{"compound": "WTiO4", "space_group": "#31", "system": "pressure: 4 GPa", "method": "DFT-PBEsol", "density of states within about 0.4 eV of the Fermi energy [states/eV per atom]": 0.421}
{"compound": "cubic perovskite BaTiO3", "system": "shear strain of +0.75% between the [001] and [110] directions", "method": "DFT-PBEsol", "⟨dNN⟩ [Å]": 2.156, "shortest O nearest-neighbour distance [Å]": 1.992, "longest center-to-vertex distance in the O coordination polyhedron [Å]": 1.992}